Cd₂OSe in I-42d, F_Se, at the defect's most favorable μ limit; r2SCAN with HSE06 band edges (remark: Its formation energy is below zero at every Fermi level, so either the crystal takes up this defect in bulk, or a competing phase that would limit it isn't listed); formation energy with Fermi level at valence band top (charge +1): -0.96 eV; formation energy with Fermi level at valence band top (charge 0): -0.13 eV
Mg₂Te₃O₈ in C2/c, (100) slab, half a plane of O termination above half a plane of Te, half a plane of O and O; r2SCAN; outer atoms move out from slab middle (O): -0.57 Å
cubic dimagnesium stannide, Mg–Sn exchange defect, charge: 0; r2SCAN; energy to exchange two nearby atoms: 3.30 eV
2H-molybdenum(IV) sulfide, I_S, at the defect's most favorable μ limit; r2SCAN+rVV10 with HSE06 band edges; formation energy with Fermi level in mid gap: 1.86 eV